Relaxed structures from a DFT study of these cases:
- MoO2Cl2 adsorbed on a full inhibitor layer of pyridine (bound by pyridine → C5H4N* + ½ H2; 5.2 per nm²) on bare cubic TaN(100), distorted
- the reaction MoO2Cl2 → MoOCl2* + O* at a full inhibitor layer of pyridine (bound by pyridine → C5H4N* + ½ H2; 5.2 per nm²) on bare cubic TaN(100), distorted
- the reaction MoO2Cl2 → MoO2Cl* + Cl* at a full inhibitor layer of pyridine (bound by pyridine → C5H4N* + ½ H2; 5.2 per nm²) on bare cubic TaN(100), distorted
- the reaction [C5H4N]* + MoO2Cl2 → Cl* + [C5H4N]MoO2Cl* at a full inhibitor layer of pyridine (bound by pyridine → C5H4N* + ½ H2; 5.2 per nm²) on bare cubic TaN(100), distorted
- MoO2Cl2 adsorbed on a full inhibitor layer of pyridine (bound by pyridine → C5H4N* + ½ H2; 5.2 per nm²), less one molecule per cell, on bare cubic TaN(100), distorted
- the reaction MoO2Cl2 → MoO2Cl* + Cl* at a full inhibitor layer of pyridine (bound by pyridine → C5H4N* + ½ H2; 5.2 per nm²), less one molecule per cell, on bare cubic TaN(100), distorted

They can include metastable forms and reference structures, such as a clean host or a free molecule. Learned potentials proposed many of the starting structures, and made any amorphous part.

A slab (C40Cl2H32MoN56O2Ta48), relaxed in r2SCAN+rVV10 with the first 32 atoms held:
181
Lattice="12.4087 0 0 0 12.4087 0 0 0 27.5" pbc="T T F"
N 0 0 6
N 3.102 0 6
N 6.204 0 6
N 9.306 0 6
Ta 1.551 1.551 6
Ta 4.653 1.551 6
Ta 7.755 1.551 6
Ta 10.858 1.551 6
N 0 3.102 6
N 3.102 3.102 6
N 6.204 3.102 6
N 9.306 3.102 6
Ta 1.551 4.653 6
Ta 4.653 4.653 6
Ta 7.755 4.653 6
Ta 10.858 4.653 6
N 0 6.204 6
N 3.102 6.204 6
N 6.204 6.204 6
N 9.306 6.204 6
Ta 1.551 7.755 6
Ta 4.653 7.755 6
Ta 7.755 7.755 6
Ta 10.858 7.755 6
N 0 9.306 6
N 3.102 9.306 6
N 6.204 9.306 6
N 9.306 9.306 6
Ta 1.551 10.858 6
Ta 4.653 10.858 6
Ta 7.755 10.858 6
Ta 10.858 10.858 6
N 4.653 4.832 8.049
N 4.64 1.361 8.104
N 10.884 1.373 8.086
N 1.548 1.733 8.057
N 7.731 1.704 8.089
Ta 9.486 3.086 8.097
N 1.559 4.469 8.096
N 7.736 4.476 8.082
N 10.87 4.816 8.104
Ta 9.106 6.202 8.094
N 4.644 7.569 8.081
N 10.875 7.579 8.08
N 1.542 7.935 8.054
N 7.732 7.922 8.1
Ta 9.493 9.306 8.101
N 1.558 10.669 8.087
N 7.726 10.684 8.081
N 4.66 11.037 8.067
N 10.894 11.019 8.083
Ta 9.126 12.397 8.101
Ta 2.928 0.004 8.162
Ta 3.275 3.101 8.164
Ta 2.931 6.212 8.155
Ta 3.275 9.304 8.157
Ta 6.036 3.088 8.257
Ta 12.287 3.098 8.305
Ta 0.166 6.196 8.278
Ta 6.326 6.199 8.277
Ta 6.037 9.287 8.268
Ta 12.286 9.299 8.298
Ta 0.172 12.399 8.268
Ta 6.324 12.406 8.318
N 9.343 0.009 10.216
N 9.284 3.111 10.212
N 9.341 6.208 10.2
N 9.275 9.31 10.214
Ta 10.914 1.609 10.278
N 3.052 3.04 10.32
Ta 10.826 4.627 10.313
Ta 1.431 4.707 10.349
Ta 7.703 4.698 10.316
N 3.168 6.149 10.308
Ta 10.9 7.804 10.272
N 3.04 9.251 10.307
Ta 4.638 10.74 10.331
Ta 10.802 10.842 10.349
Ta 1.419 10.901 10.333
Ta 7.708 10.903 10.276
N 3.169 12.352 10.317
Ta 1.571 1.415 10.396
Ta 7.825 1.522 10.368
Ta 4.805 1.615 10.364
Ta 4.653 4.545 10.375
Ta 1.567 7.627 10.391
Ta 7.808 7.73 10.372
Ta 4.787 7.803 10.4
N 12.282 0.006 10.475
N 6.34 3.108 10.461
N 12.285 6.214 10.493
N 6.33 9.319 10.478
N 0.046 3.093 10.633
N 6.174 6.203 10.621
N 0.026 9.298 10.622
N 6.18 12.403 10.645
N 10.19 1.597 12.328
N 10.176 7.804 12.322
N 8.45 10.891 12.328
C 8.814 1.536 12.424
C 4.583 3.742 12.444
C 8.519 4.703 12.357
N 9.899 4.669 12.383
N 1.504 5.426 12.429
C 8.801 7.769 12.418
N 4.523 9.981 12.425
C 9.829 10.867 12.411
N 1.451 11.601 12.411
C 1.673 0.558 12.467
N 4.792 2.376 12.451
C 1.692 6.795 12.465
C 4.752 8.617 12.464
H 12.043 1.684 13.214
H 12.031 7.846 13.209
H 6.607 10.908 13.234
C 10.981 1.631 13.41
H 1.19 3.654 13.42
C 10.967 7.827 13.404
H 1.038 9.831 13.357
C 7.672 10.897 13.416
H 3.991 11.692 13.44
H 5.201 0.668 13.517
H 6.745 4.722 13.532
H 11.608 4.677 13.528
C 1.293 10.87 13.52
C 4.949 1.717 13.606
C 1.385 4.711 13.555
C 7.826 4.704 13.563
C 10.53 4.678 13.564
C 4.302 10.663 13.559
C 1.91 1.089 13.738
C 8.298 1.534 13.718
C 4.375 4.359 13.679
H 4.117 5.409 13.689
C 1.909 7.359 13.726
C 8.28 7.784 13.711
C 4.932 8.035 13.719
C 10.361 10.901 13.698
H 7.226 1.521 13.85
H 2.189 2.13 13.83
H 5.17 6.98 13.764
H 7.207 7.772 13.833
H 2.172 8.405 13.79
H 11.434 10.923 13.818
C 10.487 1.604 14.694
C 10.467 7.823 14.685
C 8.184 10.896 14.695
C 9.108 1.565 14.843
C 4.822 2.319 14.845
C 8.487 4.686 14.78
C 9.873 4.683 14.778
C 1.471 5.272 14.814
C 9.088 7.806 14.836
C 4.449 10.102 14.815
C 9.563 10.911 14.832
C 1.426 11.402 14.788
C 1.794 0.328 14.897
C 4.48 3.665 14.879
C 1.789 6.622 14.898
C 4.822 8.765 14.895
H 11.168 1.653 15.536
H 11.144 7.831 15.531
H 7.515 10.897 15.546
H 1.321 4.654 15.688
H 7.93 4.681 15.712
H 10.455 4.671 15.692
H 4.27 10.706 15.696
H 1.281 10.774 15.658
H 8.661 1.563 15.832
H 4.938 1.739 15.751
H 4.307 4.167 15.825
H 8.641 7.807 15.825
H 10.02 10.932 15.816
H 1.985 0.776 15.864
H 1.938 7.089 15.865
H 4.983 8.291 15.858
O 0.717 2.782 16.912
O 3.209 1.697 17.705
Mo 1.976 2.815 18.067
Cl 2.837 4.946 18.203
Cl 1.156 2.483 20.172

A slab (C40Cl2H32MoN56O2Ta48), relaxed in r2SCAN+rVV10 with the first 32 atoms held:
181
Lattice="12.4087 0 0 0 12.4087 0 0 0 27.5" pbc="T T F"
N 0 0 6
N 3.102 0 6
N 6.204 0 6
N 9.306 0 6
Ta 1.551 1.551 6
Ta 4.653 1.551 6
Ta 7.755 1.551 6
Ta 10.858 1.551 6
N 0 3.102 6
N 3.102 3.102 6
N 6.204 3.102 6
N 9.306 3.102 6
Ta 1.551 4.653 6
Ta 4.653 4.653 6
Ta 7.755 4.653 6
Ta 10.858 4.653 6
N 0 6.204 6
N 3.102 6.204 6
N 6.204 6.204 6
N 9.306 6.204 6
Ta 1.551 7.755 6
Ta 4.653 7.755 6
Ta 7.755 7.755 6
Ta 10.858 7.755 6
N 0 9.306 6
N 3.102 9.306 6
N 6.204 9.306 6
N 9.306 9.306 6
Ta 1.551 10.858 6
Ta 4.653 10.858 6
Ta 7.755 10.858 6
Ta 10.858 10.858 6
N 4.655 4.826 8.049
N 1.538 7.928 8.044
N 4.639 1.363 8.107
N 10.876 1.37 8.094
N 1.548 1.725 8.06
N 7.734 1.709 8.092
Ta 9.491 3.091 8.093
N 1.558 4.47 8.112
N 7.733 4.47 8.081
N 10.873 4.818 8.11
Ta 9.103 6.197 8.096
N 4.648 7.571 8.08
N 10.88 7.566 8.074
N 7.733 7.922 8.103
Ta 9.499 9.294 8.101
N 1.554 10.671 8.091
N 7.732 10.672 8.082
N 4.656 11.028 8.067
N 10.883 11.021 8.088
Ta 9.118 12.394 8.097
Ta 2.931 0 8.155
Ta 3.269 3.102 8.163
Ta 2.935 6.209 8.151
Ta 3.27 9.298 8.154
Ta 6.037 3.087 8.271
Ta 12.287 3.094 8.309
Ta 0.166 6.189 8.29
Ta 6.33 6.198 8.267
Ta 6.039 9.285 8.28
Ta 12.279 9.297 8.284
Ta 0.166 12.399 8.28
Ta 6.326 12.401 8.301
N 9.333 0.004 10.209
N 9.289 3.104 10.205
N 9.345 6.201 10.201
N 9.278 9.307 10.212
Ta 10.905 1.609 10.292
N 3.05 3.036 10.32
Ta 10.846 4.625 10.319
Ta 7.724 4.696 10.32
N 3.175 6.141 10.3
Ta 10.897 7.795 10.266
N 3.038 9.25 10.306
Ta 4.638 10.724 10.332
Ta 1.408 10.909 10.339
Ta 7.707 10.903 10.272
N 3.163 12.348 10.313
Ta 1.554 1.412 10.4
Ta 7.797 1.526 10.356
Ta 4.799 1.612 10.37
Ta 4.662 4.529 10.379
Ta 1.432 4.713 10.377
Ta 1.571 7.631 10.367
Ta 7.808 7.736 10.373
Ta 4.794 7.797 10.4
Ta 10.803 10.841 10.351
N 12.267 0.006 10.49
N 6.343 3.11 10.479
N 12.29 6.218 10.509
N 6.334 9.317 10.487
N 0.051 3.09 10.65
N 6.181 6.195 10.614
N 0.024 9.296 10.611
N 6.17 12.394 10.634
N 10.138 1.565 12.342
N 10.185 7.772 12.317
N 8.445 10.859 12.324
C 8.76 1.504 12.398
C 4.586 3.742 12.447
N 9.933 4.625 12.384
C 8.553 4.67 12.359
C 1.725 6.858 12.435
C 8.811 7.737 12.42
N 4.522 9.969 12.424
C 9.823 10.82 12.412
N 1.432 11.607 12.422
C 1.657 0.564 12.469
N 4.766 2.371 12.462
N 1.53 5.49 12.469
C 4.772 8.609 12.464
H 12.047 7.751 13.191
H 6.6 10.84 13.223
H 11.959 1.561 13.31
C 10.984 7.725 13.392
H 0.984 9.857 13.39
C 7.663 10.804 13.408
H 3.952 11.67 13.433
H 5.115 0.66 13.544
C 10.888 1.498 13.452
H 11.646 4.505 13.527
H 6.78 4.637 13.535
C 1.262 10.892 13.538
C 4.896 1.716 13.622
H 1.262 3.782 13.599
C 10.567 4.543 13.563
C 7.861 4.612 13.563
C 1.456 4.846 13.642
C 1.989 7.499 13.645
H 2.262 8.544 13.627
C 4.288 10.649 13.556
C 1.901 1.109 13.73
H 7.118 1.413 13.75
C 8.193 1.421 13.664
C 4.392 4.372 13.677
H 4.16 5.429 13.677
C 8.3 7.674 13.715
C 4.979 8.036 13.719
C 10.348 10.759 13.7
H 2.163 2.155 13.811
H 5.232 6.985 13.765
H 7.229 7.653 13.845
H 11.421 10.761 13.826
C 10.341 1.352 14.708
C 10.494 7.642 14.675
C 8.169 10.713 14.686
C 8.961 1.337 14.814
C 8.523 4.523 14.776
C 9.908 4.492 14.775
C 9.116 7.616 14.834
C 4.456 10.094 14.812
C 9.547 10.698 14.83
C 1.416 11.432 14.802
C 1.805 0.352 14.894
C 4.78 2.331 14.855
C 4.476 3.686 14.881
C 1.599 5.487 14.861
C 1.915 6.836 14.861
C 4.869 8.769 14.893
H 11.176 7.58 15.515
H 7.496 10.664 15.532
H 10.985 1.277 15.572
H 10.489 4.423 15.686
H 7.968 4.473 15.708
H 4.268 10.695 15.692
H 1.269 10.812 15.678
H 8.487 1.245 15.785
H 4.887 1.751 15.764
O 0.321 2.921 15.799
H 4.313 4.194 15.825
H 1.501 4.92 15.772
H 2.098 7.361 15.793
H 8.678 7.548 15.824
H 10 10.647 15.814
H 2.017 0.805 15.856
H 5.055 8.304 15.855
Mo 0.355 2.751 17.498
O 11.767 1.487 18.042
Cl 2.551 2.492 18.159
Cl 12.211 4.777 18.433

A slab (C40Cl2H32MoN56O2Ta48, net moment 0.8 μB), relaxed in r2SCAN+rVV10 with the first 32 atoms held:
181
Lattice="12.4087 0 0 0 12.4087 0 0 0 27.5" pbc="T T F"
N 0 0 6
N 3.102 0 6
N 6.204 0 6
N 9.306 0 6
Ta 1.551 1.551 6
Ta 4.653 1.551 6
Ta 7.755 1.551 6
Ta 10.858 1.551 6
N 0 3.102 6
N 3.102 3.102 6
N 6.204 3.102 6
N 9.306 3.102 6
Ta 1.551 4.653 6
Ta 4.653 4.653 6
Ta 7.755 4.653 6
Ta 10.858 4.653 6
N 0 6.204 6
N 3.102 6.204 6
N 6.204 6.204 6
N 9.306 6.204 6
Ta 1.551 7.755 6
Ta 4.653 7.755 6
Ta 7.755 7.755 6
Ta 10.858 7.755 6
N 0 9.306 6
N 3.102 9.306 6
N 6.204 9.306 6
N 9.306 9.306 6
Ta 1.551 10.858 6
Ta 4.653 10.858 6
Ta 7.755 10.858 6
Ta 10.858 10.858 6
N 4.652 4.827 8.046
N 4.64 1.362 8.108
N 10.884 1.364 8.083
N 1.547 1.725 8.056
N 7.729 1.705 8.093
Ta 9.487 3.078 8.096
N 1.557 4.466 8.098
N 7.737 4.47 8.08
N 10.866 4.812 8.108
Ta 9.102 6.199 8.094
N 4.643 7.57 8.083
N 10.877 7.569 8.077
N 1.541 7.928 8.053
N 7.731 7.921 8.104
Ta 9.496 9.296 8.101
N 1.555 10.668 8.088
N 7.73 10.677 8.081
N 4.66 11.032 8.065
N 10.887 11.016 8.086
Ta 9.121 12.395 8.1
Ta 2.932 0.001 8.16
Ta 3.27 3.099 8.163
Ta 2.933 6.209 8.155
Ta 3.27 9.303 8.158
Ta 6.037 3.087 8.266
Ta 12.285 3.092 8.3
Ta 0.164 6.19 8.282
Ta 6.326 6.197 8.268
Ta 6.038 9.285 8.275
Ta 12.282 9.293 8.289
Ta 0.169 12.394 8.273
Ta 6.326 12.403 8.31
N 9.337 0.009 10.214
N 9.284 3.113 10.211
N 9.337 6.208 10.199
N 9.274 9.312 10.213
Ta 10.906 1.61 10.275
N 3.047 3.027 10.32
Ta 10.831 4.633 10.315
Ta 7.705 4.697 10.315
N 3.169 6.137 10.308
Ta 10.892 7.805 10.268
N 3.035 9.237 10.309
Ta 4.629 10.72 10.334
Ta 10.804 10.848 10.349
Ta 1.413 10.89 10.332
Ta 7.708 10.902 10.275
N 3.169 12.341 10.317
Ta 1.568 1.396 10.4
Ta 7.816 1.528 10.368
Ta 4.809 1.606 10.367
Ta 4.648 4.525 10.377
Ta 1.425 4.695 10.351
Ta 1.567 7.608 10.392
Ta 7.8 7.738 10.372
Ta 4.79 7.793 10.4
N 12.277 0.004 10.482
N 6.34 3.107 10.473
N 12.282 6.213 10.499
N 6.327 9.318 10.486
N 0.043 3.083 10.629
N 6.173 6.193 10.611
N 0.022 9.289 10.612
N 6.178 12.394 10.637
N 10.184 1.601 12.326
N 10.173 7.808 12.319
N 8.448 10.893 12.327
C 8.809 1.541 12.424
C 4.576 3.723 12.448
C 8.517 4.706 12.356
N 9.896 4.675 12.386
N 1.5 5.408 12.43
C 8.798 7.776 12.418
N 4.517 9.961 12.43
C 9.826 10.874 12.411
N 1.446 11.577 12.41
C 1.667 0.533 12.472
N 4.787 2.358 12.455
C 1.691 6.776 12.468
C 4.75 8.598 12.467
H 12.038 1.693 13.211
H 12.029 7.846 13.201
H 6.604 10.909 13.231
H 1.034 9.801 13.344
C 10.976 1.64 13.407
H 1.181 3.635 13.419
C 10.966 7.833 13.399
C 7.669 10.902 13.414
H 3.985 11.67 13.447
H 5.19 0.649 13.52
H 6.738 4.727 13.523
H 11.601 4.687 13.54
C 1.288 10.84 13.514
C 4.938 1.697 13.61
C 1.376 4.692 13.555
C 7.819 4.712 13.559
C 10.522 4.687 13.571
C 4.297 10.641 13.564
C 1.899 1.06 13.746
C 8.292 1.545 13.717
C 4.365 4.339 13.682
H 4.106 5.39 13.693
C 1.905 7.339 13.729
C 8.28 7.795 13.712
C 4.929 8.014 13.72
C 10.357 10.914 13.698
H 2.171 2.102 13.846
H 5.169 6.959 13.764
H 7.207 7.785 13.837
H 2.171 8.384 13.796
H 11.43 10.94 13.819
H 7.22 1.534 13.85
C 10.483 1.62 14.693
C 10.469 7.835 14.681
C 8.179 10.908 14.693
C 9.104 1.581 14.842
C 4.805 2.298 14.848
C 8.474 4.699 14.779
C 9.86 4.697 14.782
C 1.459 5.252 14.815
C 9.091 7.82 14.835
C 4.444 10.078 14.82
C 9.558 10.928 14.831
C 1.42 11.365 14.785
C 1.783 0.292 14.9
C 4.465 3.645 14.882
C 1.78 6.6 14.9
C 4.817 8.742 14.898
H 11.165 1.678 15.533
H 11.148 7.844 15.526
H 7.51 10.913 15.544
H 1.305 4.634 15.687
H 7.915 4.697 15.709
H 10.439 4.686 15.698
H 1.276 10.733 15.653
H 4.265 10.681 15.701
H 8.658 1.585 15.831
H 4.91 1.717 15.756
H 4.287 4.145 15.829
H 8.646 7.826 15.825
H 10.014 10.956 15.816
H 1.974 0.735 15.869
H 1.928 7.064 15.869
H 4.977 8.265 15.86
O 0.692 2.765 16.821
O 3.179 1.621 17.667
Mo 1.955 2.771 17.985
Cl 2.856 4.903 18.137
Cl 1.123 2.56 20.113

A slab (C40Cl2H32MoN56O2Ta48), relaxed in r2SCAN+rVV10 with the first 32 atoms held:
181
Lattice="12.4087 0 0 0 12.4087 0 0 0 27.5" pbc="T T F"
N 0 0 6
N 3.102 0 6
N 6.204 0 6
N 9.306 0 6
Ta 1.551 1.551 6
Ta 4.653 1.551 6
Ta 7.755 1.551 6
Ta 10.858 1.551 6
N 0 3.102 6
N 3.102 3.102 6
N 6.204 3.102 6
N 9.306 3.102 6
Ta 1.551 4.653 6
Ta 4.653 4.653 6
Ta 7.755 4.653 6
Ta 10.858 4.653 6
N 0 6.204 6
N 3.102 6.204 6
N 6.204 6.204 6
N 9.306 6.204 6
Ta 1.551 7.755 6
Ta 4.653 7.755 6
Ta 7.755 7.755 6
Ta 10.858 7.755 6
N 0 9.306 6
N 3.102 9.306 6
N 6.204 9.306 6
N 9.306 9.306 6
Ta 1.551 10.858 6
Ta 4.653 10.858 6
Ta 7.755 10.858 6
Ta 10.858 10.858 6
N 1.55 7.918 8.05
N 4.661 11.047 8.04
Ta 9.12 -0.001 8.114
N 4.664 1.38 8.11
N 10.896 1.356 8.085
N 1.544 1.73 8.052
N 7.721 1.724 8.105
Ta 9.484 3.057 8.078
N 7.74 4.447 8.073
N 1.575 4.489 8.108
N 4.671 4.808 8.086
N 10.862 4.814 8.102
Ta 6.364 6.189 8.127
Ta 9.089 6.193 8.109
N 10.884 7.555 8.072
N 7.755 7.934 8.123
Ta 9.535 9.295 8.082
N 1.564 10.679 8.092
N 7.771 10.679 8.057
N 10.895 11.026 8.106
Ta 2.945 0.019 8.16
Ta 3.278 3.099 8.162
Ta 2.994 6.225 8.153
N 4.671 7.614 8.186
Ta 3.281 9.308 8.164
Ta 6.052 9.319 8.203
Ta 6.35 0.004 8.272
Ta 6.027 3.1 8.348
Ta 12.286 3.091 8.279
Ta 0.169 6.192 8.293
Ta 12.287 9.292 8.279
Ta 0.175 12.397 8.283
N 9.299 0.023 10.215
N 9.296 3.118 10.195
N 9.327 6.243 10.2
N 9.275 9.339 10.201
Ta 7.695 10.876 10.24
Ta 10.89 1.624 10.269
Ta 10.857 4.648 10.296
Ta 7.767 4.692 10.31
N 3.168 6.088 10.28
N 6.266 6.223 10.27
Ta 10.873 7.82 10.282
N 3.076 9.167 10.321
Ta 4.573 10.685 10.305
Ta 1.379 10.903 10.331
N 3.174 12.338 10.325
Ta 1.551 1.392 10.396
Ta 4.84 1.55 10.431
Ta 7.774 1.585 10.375
N 3.051 3.043 10.375
Ta 1.423 4.721 10.371
Ta 1.592 7.608 10.401
Ta 7.791 7.796 10.397
Ta 10.781 10.86 10.364
N 12.251 0.012 10.473
N 12.273 6.237 10.516
N 6.213 9.25 10.452
N 0.045 3.092 10.615
N 6.318 3.16 10.589
N 0.021 9.292 10.601
N 6.189 12.353 10.567
Ta 4.588 4.402 10.773
Ta 4.744 7.706 10.797
N 10.149 1.649 12.307
C 8.608 4.734 12.35
N 9.987 4.704 12.328
N 10.14 7.878 12.338
N 8.378 10.904 12.302
C 8.774 1.635 12.427
C 8.761 7.866 12.408
N 4.416 10.174 12.416
C 9.755 10.935 12.412
N 1.333 11.565 12.408
C 1.561 0.518 12.459
N 1.526 5.451 12.46
C 1.686 6.824 12.472
N 4.88 2.002 12.561
Cl 4.869 6.06 12.583
C 4.564 3.294 12.71
C 4.683 8.85 12.68
H 12.014 1.771 13.148
H 3.744 11.986 13.101
H 6.517 10.885 13.17
H 11.967 7.942 13.281
C 10.958 1.743 13.369
H 11.752 4.802 13.365
C 10.897 7.971 13.441
H 0.85 9.81 13.351
C 4.086 11.013 13.409
C 7.576 10.968 13.371
H 5.692 0.355 13.547
H 1.277 3.697 13.497
C 10.68 4.826 13.464
C 1.1 10.85 13.513
C 1.44 4.761 13.607
H 6.9 4.895 13.612
C 7.981 4.874 13.579
C 1.702 1.066 13.732
C 5.09 1.236 13.702
C 8.28 1.773 13.722
C 1.882 7.426 13.719
C 8.195 7.961 13.678
C 10.252 11.101 13.702
H 1.991 2.102 13.815
H 7.117 7.935 13.771
H 2.127 8.477 13.756
H 11.318 11.172 13.843
H 7.215 1.859 13.881
C 4.249 3.744 14.048
C 4.821 8.49 14.032
H 3.763 4.708 14.094
H 5.071 7.483 14.33
C 10.484 1.816 14.657
C 10.086 4.999 14.692
C 10.355 8.091 14.7
C 4.179 10.671 14.741
C 8.055 11.118 14.653
C 9.11 1.851 14.832
C 8.704 5.033 14.752
C 8.971 8.082 14.818
C 9.429 11.204 14.812
C 1.135 11.403 14.78
C 1.485 0.332 14.891
C 4.556 1.537 14.911
C 1.528 5.35 14.853
C 1.802 6.714 14.906
C 3.865 2.789 15.096
C 4.611 9.391 15.058
H 11.176 1.891 15.487
H 7.366 11.179 15.486
H 3.906 11.389 15.498
H 2.919 2.824 15.632
H 10.705 5.117 15.573
H 11.007 8.169 15.561
H 0.924 10.786 15.644
H 4.681 0.849 15.738
H 1.449 4.747 15.749
H 8.191 5.184 15.692
H 8.666 1.974 15.812
O 5.403 5.826 15.81
H 8.494 8.159 15.79
H 9.863 11.348 15.797
H 1.592 0.8 15.864
Mo 5.357 4.1 15.933
H 1.967 7.205 15.859
O 6.844 3.279 16.134
H 4.739 9.071 16.086
Cl 4.149 3.783 17.924

A slab (C40Cl2H32MoN56O2Ta48), relaxed in r2SCAN+rVV10 with the first 32 atoms held:
181
Lattice="12.4087 0 0 0 12.4087 0 0 0 27.5" pbc="T T F"
N 0 0 6
N 3.102 0 6
N 6.204 0 6
N 9.306 0 6
Ta 1.551 1.551 6
Ta 4.653 1.551 6
Ta 7.755 1.551 6
Ta 10.858 1.551 6
N 0 3.102 6
N 3.102 3.102 6
N 6.204 3.102 6
N 9.306 3.102 6
Ta 1.551 4.653 6
Ta 4.653 4.653 6
Ta 7.755 4.653 6
Ta 10.858 4.653 6
N 0 6.204 6
N 3.102 6.204 6
N 6.204 6.204 6
N 9.306 6.204 6
Ta 1.551 7.755 6
Ta 4.653 7.755 6
Ta 7.755 7.755 6
Ta 10.858 7.755 6
N 0 9.306 6
N 3.102 9.306 6
N 6.204 9.306 6
N 9.306 9.306 6
Ta 1.551 10.858 6
Ta 4.653 10.858 6
Ta 7.755 10.858 6
Ta 10.858 10.858 6
N 4.667 11.051 8.047
N 4.635 1.348 8.099
N 10.906 1.364 8.104
N 1.57 1.732 8.071
N 7.76 1.697 8.098
Ta 9.504 3.058 8.075
N 1.585 4.478 8.085
N 7.758 4.455 8.068
N 10.858 4.815 8.094
Ta 2.992 6.21 8.128
Ta 6.365 6.193 8.135
Ta 9.089 6.209 8.123
N 10.877 7.574 8.076
N 1.557 7.917 8.053
N 7.736 7.947 8.07
Ta 9.513 9.324 8.094
N 1.558 10.667 8.091
N 7.742 10.699 8.071
N 10.921 11.023 8.094
Ta 9.141 12.395 8.127
Ta 3.302 3.087 8.171
Ta 6.039 3.062 8.191
N 4.677 4.783 8.159
N 4.674 7.611 8.184
Ta 3.288 9.31 8.169
Ta 6.032 9.322 8.206
Ta 2.937 12.406 8.17
Ta 6.328 0.017 8.334
Ta 12.307 3.095 8.284
Ta 0.171 6.188 8.265
Ta 12.293 9.296 8.283
Ta 0.19 12.407 8.277
N 9.324 0.009 10.232
N 9.302 3.095 10.193
N 3.136 6.142 10.232
N 9.353 6.204 10.21
N 9.249 9.329 10.223
Ta 10.924 1.624 10.287
Ta 10.867 4.623 10.293
Ta 1.478 4.724 10.344
Ta 7.778 4.66 10.316
N 6.257 6.198 10.31
Ta 7.823 7.781 10.331
Ta 10.867 7.788 10.286
N 3.092 9.169 10.324
Ta 4.574 10.7 10.325
Ta 1.401 10.914 10.33
Ta 7.683 10.909 10.263
N 3.169 12.353 10.331
Ta 1.551 1.404 10.4
Ta 7.807 1.523 10.368
Ta 4.851 1.633 10.405
N 3.157 3.129 10.352
N 6.246 3.22 10.396
Ta 1.541 7.658 10.382
N 6.184 9.193 10.424
Ta 10.76 10.812 10.375
N 12.285 6.215 10.492
N 12.257 12.4 10.459
N 0.086 3.097 10.623
N 0.011 9.299 10.627
N 6.155 12.374 10.629
Ta 4.679 4.698 10.915
Ta 4.675 7.573 10.875
O 4.671 6.152 12.239
N 10.163 1.607 12.318
N 10.019 4.638 12.319
N 10.11 7.818 12.331
N 8.37 10.888 12.324
C 8.785 1.571 12.428
C 8.638 4.693 12.35
N 1.58 5.471 12.417
C 1.686 6.851 12.45
C 8.73 7.811 12.379
C 9.748 10.874 12.428
N 1.361 11.585 12.407
C 1.588 0.539 12.464
N 4.955 2.201 12.498
N 4.413 10.118 12.458
C 4.742 3.513 12.742
C 4.634 8.779 12.674
H 12.021 1.697 13.181
H 6.512 10.894 13.199
H 5.561 0.402 13.341
H 11.802 4.645 13.337
H 11.925 7.838 13.304
H 0.859 9.833 13.342
H 3.788 11.903 13.267
C 10.963 1.651 13.391
H 1.433 3.691 13.42
C 10.852 7.861 13.447
C 7.573 10.925 13.398
C 10.73 4.686 13.45
C 1.123 10.869 13.51
C 4.118 10.906 13.504
C 5.062 1.331 13.567
C 1.539 4.758 13.553
C 8.025 4.809 13.593
H 6.943 4.893 13.629
C 8.144 7.865 13.642
C 1.74 1.079 13.741
C 8.283 1.639 13.726
C 1.851 7.436 13.709
H 7.065 7.844 13.718
C 10.253 10.959 13.722
H 2.025 2.115 13.83
H 2.049 8.496 13.766
H 7.216 1.69 13.882
H 11.322 10.988 13.861
C 4.74 8.317 13.984
C 4.452 3.92 14.1
H 4.922 7.263 14.132
H 4.046 4.929 14.157
C 10.48 1.653 14.677
C 10.149 4.791 14.691
C 10.29 7.924 14.702
C 8.061 10.991 14.684
C 4.534 1.597 14.781
C 9.105 1.668 14.844
C 8.768 4.861 14.764
C 1.593 5.329 14.808
C 8.905 7.925 14.799
C 4.222 10.482 14.815
C 9.437 11.024 14.841
C 1.17 11.413 14.78
C 1.531 0.339 14.898
C 1.792 6.705 14.885
C 3.973 2.904 15.054
C 4.593 9.167 15.065
H 11.168 1.683 15.514
H 7.377 11.024 15.522
H 4.546 0.839 15.554
H 3.017 2.965 15.573
H 10.775 4.833 15.574
H 10.929 7.954 15.576
H 0.955 10.793 15.642
H 3.987 11.169 15.616
H 1.537 4.71 15.694
H 8.281 4.978 15.722
H 8.66 1.721 15.83
H 1.916 7.191 15.846
H 8.413 7.958 15.765
H 9.878 11.096 15.829
H 1.646 0.803 15.873
Mo 5.472 3.977 16.089
H 4.712 8.794 16.076
O 6.764 2.943 16.334
Cl 5.963 6.255 16.256
Cl 4 3.933 17.897
